Simulation summary

DFT (r2SCAN) run on LaNiCu2 (001) (space group P-1), 6.0 Å film finished: average nearest-neighbor distance ⟨dNN⟩ = 2.525 Å, film thickness measured between the outermost atomic centers = 4.048 Å, minimum atomic pair distance r_min = 2.409 Å
DFT (PBEsol) run on CeCu2Si2, (100)-oriented film, about 8 Å thick, with Y for the outermost Ce finished: average nearest-neighbor distance ⟨dNN⟩ = 2.465 Å, distance between the outermost atomic planes = 6.182 Å, minimum distance d_min from a substitution site to any atom in the rest of the slab = 2.979 Å
DFT (r2SCAN) run on MoCr2 (10-10) (space group P6_3/mmc), 12.4 Å film (remark: doubtful: the cells may differ in a second way, such as a distortion that only some of them made, so their differences needn't come from the stated change) finished: average nearest-neighbor distance ⟨dNN⟩ = 2.417 Å, film thickness measured between the outermost atomic centers = 10.57 Å, minimum atomic pair distance r_min = 2.218 Å
DFT (r2SCAN) run on Ti2Pd2AlSb (110) (space group I-42d), 4.3 Å film finished: average nearest-neighbor distance ⟨dNN⟩ = 2.517 Å, film thickness measured between the outermost atomic centers = 2.747 Å, minimum atomic pair distance r_min = 2.444 Å
DFT (r2SCAN) run on Ti3C2O (space group C2/m), (010) surface, 4.5 Å film finished: average nearest-neighbor distance ⟨dNN⟩ = 2.085 Å, film thickness measured between the outermost atomic centers = 3.122 Å, minimum atomic pair distance r_min = 2.049 Å
DFT (r2SCAN) run on ordered InP0.8As0.2 (100) (space group I-4), 14.0 Å film finished: average nearest-neighbor distance ⟨dNN⟩ = 2.530 Å, film thickness measured between the outermost atomic centers = 13.50 Å, minimum atomic pair distance r_min = 2.233 Å
DFT (PBEsol) run on PbSnS2, (10-10)-oriented film, about 8 Å thick ({211} on the underlying cubic axes), with Hg for the outermost Pb finished: average nearest-neighbor distance ⟨dNN⟩ = 2.628 Å, distance between the outermost atomic planes = 6.774 Å, minimum distance d_min from a substitution site to any atom in the rest of the slab = 2.479 Å
DFT (r2SCAN) run on BaLaTe2 (11-20) (space group R-3m), 4.6 Å film finished: average nearest-neighbor distance ⟨dNN⟩ = 3.166 Å, film thickness measured between the outermost atomic centers = 2.642 Å, minimum atomic pair distance r_min = 3.101 Å